{"formula": "hexagonal ordered Ta₀.₅Nb₀.₅C", "sg": "P6̄m2, hexagonal", "case": "under 5 GPa pressure", "xc": "DFT (r2SCAN)", "volume [Å³ per atom]": 13.0}
{"formula": "trigonal Au₇Ag₃Sn₂Bi₃", "sg": "P3m1, trigonal", "case": "under 4.5 GPa pressure", "xc": "optB88-vdW", "volume [Å³ per atom]": 22.6}